Simulation summary

rev-vdW-DF2 predicts that Bi-site Pb in Rh<sub>2</sub>Bi [Fm-3m, no. 225] (1 of 8 replaced) has a density of states within about 0.4 eV of the Fermi level of 0.582 states/eV per atom.

HSE06@PBE predicts that the (11-20) surface of Mg2PBr [R3m] (4.2 Å film) has a theoretical band gap of 2.55 eV.

PBEsol predicts that the (10-10) surface of Nb<sub>2</sub>CN [R-3m, no. 166] (thickness t = 4.5 Å) has a work function of 4.26 eV.

MACE-MPA-0 (machine-learned potential) predicts that HfNbC<sub>2</sub> [R-3m, no. 166] has a volume of 11.9 Å³/atom.

PBEsol gives the (001) surface of Ruddlesden-Popper barium orthoplumbate (thickness t = 6.6 Å) a mean distance to the nearest neighbour of 2.353 Å, a distance between the film's outermost nuclei of 4.268 Å and a shortest distance between two atoms of 2.134 Å.

PBEsol predicts that the (010) surface of Pb<sub>5</sub>SSe<sub>2</sub>Te<sub>2</sub> [R3m, no. 160] (thickness t = 6.6 Å) has a surface energy of 0.49 J/m2.

PBE predicts that Mo<sub>2</sub>AlC MAX phase has a density of states within about 0.4 eV of the Fermi level of 0.580 states/eV per atom.

SevenNet-l3i5+D3(BJ) (machine-learned potential) gives CuGaPCl [R3m] an energy of formation of -0.39 eV/atom.